r2SCAN on HSE06 geometries gives the (v_In + N_O) complex in bixbyite In2O3 in Ia-3, #206 (charge 0, spin 1, on the In site with 6 O at a mean 2.19 Å, about C1 symmetry, nucleus: O with 1 N at 1.24 Å, 1.24 Å from the atom with the most spin) (remark: in a test radical the isotropic part was over 25% off the all-electron value) an isotropic ¹⁷O hyperfine coupling a of -42.4 MHz and an axial ¹⁷O hyperfine coupling b (A∥ = a + 2b) of 26.0 MHz.

DFT-r2SCAN predicts that Zr on the Cu site at the (101)[010] symmetric tilt grain boundary in θ-CuAl2 (one solute atom per 0.92 nm²) (remark: not checked against measurements; a lower structure of the clean boundary exists; a lower, rearranged form isn't counted; may depend strongly on the coverage) has a segregation energy from a substitutional site in bulk CuAl2 (negative if bound) (most stable site) of -1.22 eV.

DFT-r2SCAN predicts that an O atom (bonded to 2 In and 2 Ga; 3.05 Å from the defect) at interstitial H (charge -1; as H on metal; nearest metals Ga at 1.7 Å, In at 1.9 Å, In at 2.9 Å, In at 3.2 Å and Ga at 3.6 Å) in amorphous In-Ga oxide (In:Ga = 2:1) (remark: such values missed their lab check; a learned potential made the glass; usually not the lowest form at this charge) has a quadrupole coupling C_Q of ¹⁷O of -1.87 MHz and a field-gradient asymmetry η of 0.74.

DFT-r2SCAN gives Ru substituting for Ni at the coincidence interface of Si-terminated NiSi2(111) with O-terminated α-quartz SiO2(0001) (one solute atom per 0.88 nm², matched at 7:4 surface cells, rotated by 19.1°, SiO2 strained by 2.4% and 2.4%) (remark: not checked against measurements; an idealized interface, with no sites tried inside the SiO2; the partner has distorted; the conductor would break within itself first; the bare oxygen-rich face may have a lower form) a free-surface segregation energy from a substitutional site in bulk NiSi2 (negative if bound) (solute on the NiSi2 fracture surface) of 0.27 eV.

rev-vdW-DF2 on r2SCAN+rVV10 geometries gives one N2 molecule in a-As2Se3 (at one cell's bottleneck, centred 2.19 Å from the nearest atom of the undisturbed glass, closest contact N to As 2.99 Å) (remark: not checked against measurements; a learned potential made the glass; what the saddle joins is unconfirmed; the barrier is only a lower bound for its path) a barrier to permeation (highest point of the easiest path through the glass, relative to the free gas) of 0.73 eV and a barrier to diffusion (highest point of the easiest path through the glass, relative to the lowest site) of 0.68 eV.

DFT-HSE06 gives the (Sc_Hf + Lu_Hf) complex in monoclinic HfO2 in P2_1/c, #14 (in its lowest form at each charge) (remark: not checked against measurements) a lowest principal value of the elastic dipole (positive if it expands the crystal) (charge 0) of 5.1 eV, a middle principal value of the elastic dipole (positive if it expands the crystal) (charge 0) of 9.4 eV and a highest principal value of the elastic dipole (positive if it expands the crystal) (charge 0) of 15.5 eV.

optB88-vdW//rev-vdW-DF2 predicts that H2O adsorbed on (10-15)-oriented ruthenium after prior adsorption of 1.8 C₅H₅ groups per nm² (1.69 nm² cell) (remark: the same calculation in rev-vdW-DF2 missed its lab check on clean surfaces; the clean surface's cell may differ in width) has a change in adsorption energy from the clean surface (positive if weaker) of 0.14 eV.

RPBE//rev-vdW-DF2 predicts that adsorbed RhCl(CO)2 on RhAl(110) (mixed Al/Rh termination, 15.8 Rh/nm² preadsorbed) (1.01 nm² cell) (remark: the same calculation in rev-vdW-DF2 missed its lab check on clean surfaces; the surface itself rearranges) has an adsorption energy (negative if bound) of -2.48 eV.

r2SCAN+rVV10 gives the etch step (*N)2Si(OH)2 + H2O(g) + H2O(g) → (*N)Si(OH)3 + *NH + H2O(g) (H2O breaking the Si-N back bond, with a second H2O as the proton's relay; once the site has reacted with 1 H2O; the site also has a dative bond to *NH2) on (0001) surface of β-Si3N4 terminated by NH2 (6.0 nm⁻²) and NH (6.0 nm⁻²) (1.50 nm² cell) (remark: other bonds change too) a zero-point correction to the activation barrier (from an intermediate) of 0.03 eV and a zero-point correction to the transition-state energy (relative to the separated reactants) of 0.19 eV.

TASK on r2SCAN geometries gives Pb-substituted R3m InGaZnO4 (Ga-site fraction 6.25%, dopant density 7.7×10²⁰ cm⁻³) (crystal with Ga and Zn in separate layers, periodic array of neutral dopants, at the undoped r2SCAN lattice, no spin-orbit coupling) (remark: not checked against measurements; the conduction band edge is ill-defined) a shift on doping of the lowest level into which the conduction band edge splits (minority spin) of -0.702 eV, a spectral weight of the lowest level into which the conduction band edge splits (minority spin) of 54 %, a shift on doping of the second-lowest level into which the conduction band edge splits (minority spin) of 0.558 eV and a spectral weight of the second-lowest level into which the conduction band edge splits (minority spin) of 46 %.

LAK on r2SCAN geometries predicts that an H atom (neighbours Ga at 1.56 Å (which has 3 O); nearest O at 2.94 and 2.96 Å) at an O vacancy holding one H (charge -1; as H on metal; the missing O was bonded to 1 In, 1 Ga and 1 Zn; nearest metals Ga at 1.8 Å, Zn at 2.5 Å, In at 2.6 Å, Zn at 3.0 Å and In at 3.5 Å) in non-crystalline In–Ga–Zn oxide with [In]:[Ga]:[Zn] = 4:2:3 (remark: such values missed their lab check, which had only other elements; a learned potential made the glass; it may ionize in a larger cell; metals trap two of the electrons, and in HSE06 such forms are almost never as stable as charge +1) has a quadrupole coupling C_Q of ²H of 0.081 MHz and a field-gradient asymmetry η of 0.08.

r2SCAN+rVV10 predicts that the reaction SbH* → Sb* + H* (decomposition of an adsorbed fragment; the group's H moves to a surface Ge atom that is bonded to its site) bridging neighbouring atoms of two dimers in one row (Ge and Ge) on clean Si(001)-2×1 apart from a top layer of Ge (2.36 nm² cell) (remark: a state with two lone dangling bonds may have a lower, spin-polarized form) has a zero-point correction to the reaction energy of 0.03 eV.

r2SCAN molecular dynamics predicts that the recoil ejection of ZnCl from the surface of rearranged form of amorphous InGaZnO4 with OH, then modified (added HCl: 5.2 per nm²) (kick along the outward normal to the group ZnCl as a whole, which has 1 Zn-O and 2 Zn-Cl bonds to the surface and whose Zn lies 1.47 Å below the highest atom, 1.16 nm² cell at 0 K, one trajectory after a recoil of 4.243 eV, the departing fragment being the kicked atoms with any ligands that hung on them, less any that have broken away) (remark: a learned potential made the glass) has a greatest force pulling the departing fragment back of 2.41 eV/Å and a rise of the departing fragment at the greatest force of 0.93 Å.

DFT-PBEsol predicts that the band of the O-H stretch of weakly hydrogen-bonded OH bonded to Si (3 modes per cell) at the reacting site after the step O-SiMe3* + Si2Cl6 → O-Si(SiCl3)Cl2* + SiMe3Cl (earlier: SiMe3(NMe2) binds at O-H and loses NMe2 as HNMe2; SiCl3 = trichlorosilyl) on alpha-cristobalite SiO2 (101) surface carrying 4.9 × 10¹⁴ single silanols/cm² (1.6 nm² cell) (remark: not checked against measurements; the product may have lower forms; rough, from few k-points) has an infrared intensity (per cell, summed over both in-plane directions) of 1200 km/mol.

PBEsol on HSE06 geometries gives the (Hf_Al + C_O) complex in alpha-Al2O3 in R-3c, #167 (charge 0, spin 1/2, about C1 symmetry, nucleus: C with 3 Al at 1.91 to 2.01 Å and 1 Hf at 2.05 Å, part of the defect and with the most spin) an isotropic ¹³C hyperfine coupling a of 49.1 MHz, an axial ¹³C hyperfine coupling b (A∥ = a + 2b) of 61.1 MHz and a net spin on the atom (in its Voronoi cell) of 0.696 electrons.

DFT-r2SCAN gives Se-doped InN (P63mc, 1.39% of N sites substituted, 4.5×10²⁰ cm⁻³) (periodic array of neutral dopants, at the undoped r2SCAN lattice) (remark: not checked against measurements) a change from spin-orbit coupling in the Fermi level's depth in the band (undoped host with as many electrons in rigid bands) of -0.003 eV.

r2SCAN ΔSCF gives Ge on Ga's site next to Li on Ga's site in wurtzite GaN in P63mc (charge -1, atom: Ge with 4 N at 1.82 to 1.90 Å, part of the defect) (remark: such values missed their lab check) a core-level Ge 2p binding-energy shift (relative to Ge on Ga's site at charge +1) of -0.97 eV, an initial-state part of the Ge 2p shift (relative to Ge on Ga's site at charge +1) of -0.98 eV and a final-state (screening) part of the Ge 2p shift (relative to Ge on Ga's site at charge +1) of 0.01 eV.

HSE06-D3(BJ) on r2SCAN+rVV10 geometries gives a bilayer of GaSe-type Ga2SSe (Se-Ga-Ga-S from the bottom) on GaS midway between AbbA BaaB and AbbA CbbC stacking (sites lettered from the bottom, anions in capitals, strained to a common lattice) (remark: not checked against measurements; sensitive to the layer spacing, which this method didn't relax) an energy relative to AbbA BaaB stacking of 19.24 meV per unit cell.

RPBE gives W/Mg(0001) (single adatom, B step, triangular microfacet) (remark: the same calculation in r2SCAN+rVV10 missed its lab check on barriers; the adatom is metastable, as it's lower once it enters or rearranges the surface; functionals disagree on its spin) a hopping barrier on the upper terrace of 0.077 eV, a hopping barrier along the step's foot of 0.153 eV, a barrier for descending the step by exchange, from its upper edge of 0.019 eV and a Ehrlich-Schwoebel barrier by exchange (descent saddle less terrace saddle) of -0.059 eV.

r2SCAN+rVV10 predicts that an isolated slab with 8 metal-atom layers built from bulk ferroelectric Pca21 Hf0.5Zr0.5O2 in the (101) orientation (polar axis c, Hf and Zr in alternate planes, at -3% biaxial strain, bare) (remark: not checked against measurements; it may have no barrier to the lower form; only metastable; the k-mesh can miss a band edge) has an electron affinity (from the bulk band edge, polarization's positive face) of 0.95 eV and an electron affinity (from the bulk band edge, polarization's negative face) of 3.44 eV.

r2SCAN with HSE06 band edges predicts that Re on Be's site in wurtzite BeO in P63mc has a zero phonon line (hole capture at charge 0) of 5.36 eV, a relaxation energy (hole capture at charge 0) of 1.20 eV, a mean phonon energy (hole capture at charge 0) of 98 meV, a lower bound on the Huang Rhys factor (hole capture at charge 0) of 12.2, a classical barrier to nonradiative capture (hole capture at charge 0) of 3.59 eV and an emission width at 300 K (hole capture at charge 0) of 0.83 eV.

r2SCAN+rVV10 predicts that a bilayer of WSiGeN4 (N-Si-N-W-N-Ge-N from the bottom) with its upper layer shifted 7/12 of the cell's long diagonal from AbBcBbA AcCbCcA stacking (sites lettered from the bottom, anions in capitals, AbBcBbA BaAcAaB is at 1/3) (remark: not checked against measurements) has an energy relative to AbBcBbA BaAcAaB stacking of 45.64 meV per unit cell, an interlayer spacing between the facing atomic planes of 3.049 Å and an electrostatic potential step (vacuum above minus below) of -989.3 mV.

r2SCAN on r2SCAN+rVV10 geometries predicts that N-doped 2H-MoTe2 (P63/mmc) with 1% of Te sites substituted (2.6×10²⁰ cm⁻³) (bulk layered crystal, periodic array of neutral dopants, at the undoped r2SCAN+rVV10 lattice, no spin-orbit coupling) (remark: not checked against measurements; its carriers are neither clearly free nor bound) has a shift of the conduction band edge on doping (aligned at the host's cores) of 0.030 eV, a spectral weight kept by the conduction band edge of 92 %, a share of the conduction band edge on N of 0.2 % and a spin splitting of the conduction band edge (minority minus majority) of 0.011 eV.

DFT-r2SCAN gives an H atom (neighbours In at 1.86 Å (which has 4 O), In at 1.97 Å (5 O); nearest O at 2.58 and 2.58 Å) at interstitial H (charge -1; as H on metal; nearest metals In at 1.9 Å, In at 2.0 Å, Ga at 3.2 Å, Ga at 3.2 Å and In at 3.5 Å) in amorphous In-Ga mixed oxide with a molar In-to-Ga ratio of 1:2 (remark: such values missed their lab check, which had only other elements; a learned potential made the glass; usually not the lowest form at this charge; includes a lasting rearrangement of the glass) a quadrupole coupling C_Q of ²H of 0.040 MHz and a field-gradient asymmetry η of 0.55.

DFT-r2SCAN predicts that a free-standing 1 nm diameter [0001] nanowire of TaSi2 in P6222 (36 atoms per repeat, as Ta12Si24, 300 K, current along the wire) (remark: not checked against measurements; partly reconstructed from the ideal cut) has a ballistic conductance (Fermi level shifted by -0.2 eV) of 2.09 G₀, a ballistic conductance (Fermi level shifted by -0.1 eV) of 2.57 G₀, a ballistic conductance (Fermi level shifted by +0.1 eV) of 2.00 G₀ and a ballistic conductance (Fermi level shifted by +0.2 eV) of 2.73 G₀.

RPBE predicts that Fe6 cluster on Cu(111) (lowest form found, unreacted with the surface) (remark: the same calculation in r2SCAN+rVV10 missed its lab check) has a binding energy per atom against isolated adatoms (positive if bound) of 0.83 eV, an energy to detach one atom as an isolated adatom of 0.98 eV, an energy per atom relative to the bulk metal of 1.08 eV, a binding energy per atom against free atoms (positive if bound) of 3.19 eV, an energy to split into adsorbed clusters of 4 and 2 atoms of 1.47 eV and an energy to split into adsorbed clusters of 3 and 3 atoms of 1.27 eV.

HSE06 ΔSCF on r2SCAN+rVV10 geometries gives a Cl atom (bonded to Mo; one of 2 alike) of intact adsorbed MoO2Cl2 on AlN (10-10) face with all top aluminum sites singly occupied by OH and all top nitrogen sites singly occupied by hydrogen (coverage 1.08 per nm²) (remark: its lab check passed, but had no case like this; the surface is metastable, as it has a lower form) a core-level Cl 2p3/2 binding energy (from the vacuum level of the adsorbate-free surface, calibrated to one measured line) of 203.48 eV.

r2SCAN with HSE06 band edges gives Co_i in AlInP2 in P-4m2, #115 (remark: a lower state may be missing) a highest stable charge of 2 e and a lowest stable charge of -1 e.

DFT-r2SCAN predicts that vanadium at the silicon position next to carbon on the silicon site in 4H-CSi (4H polytype, charge 0, C1 symmetry, local vibrational mode: the 4th highest of 6, mostly of atoms other than the defect's C, in a phonon gap) has a share of the mode's kinetic energy (on a nearby V) of 0.04 and a share of the mode's kinetic energy (on a C 1.68 Å from the defect's C) of 0.02.

PBEsol ΔSCF on r2SCAN+rVV10 geometries predicts that a Cl atom (bonded to Mo, and to Rh of the surface; one of 2 alike) of intact adsorbed MoOCl4 on bare Rh(111) (coverage 1.01 per nm²) (remark: not checked against measurements; at best metastable, as a reacted form is lower) has a core-level Cl 2p3/2 binding-energy shift (relative to Cl bonded to Mo in gaseous MoOCl4, after adding the adsorbate-free surface's work function) of -2.13 eV.

HSE06 on r2SCAN geometries predicts that an O atom (neighbours Ga at 1.83 Å (which has 4 O), Ga at 1.92 Å (4 O), Ga at 1.96 Å (5 O), Zn at 2.39 Å (5 O); 3.71 Å from the defect) at an O vacancy (charge +2; the missing O was bonded to 3 Ga; nearest metals Ga at 1.9 Å, Ga at 2.6 Å, Ga at 2.8 Å, Ga at 3.0 Å and Ga at 3.0 Å) in amorphous Ga-Zn oxide (Ga:Zn = 5:1) (remark: such values missed their lab check; a learned potential made the glass; includes a lasting rearrangement of the glass; the sign means little, as η is near 1) has a quadrupole coupling C_Q of ¹⁷O of -3.41 MHz and a field-gradient asymmetry η of 1.

optB88-vdW on rev-vdW-DF2 geometries gives an ordered monolayer of the amine C8H19N (R-NH2 → RNH2*, R = octyl) on bare (110) surface of RuO2 (remark: this kind of calculation missed its lab check; r2SCAN+rVV10's magnetism here may be an artefact; at one density or more, without spin, though the layer may be magnetic) a packing density with the lowest energy per molecule (out of 2.55, 3.4 and 5.1) of 2.55 molecules/nm².